DFT results

## gaseous CH2NMe2, name: dimethylaminomethyl radical
B2GP-PLYP-D3(BJ)//ωB97X-D3(BJ) results
remark: not checked against measurements
IP_vert: 6.24 eV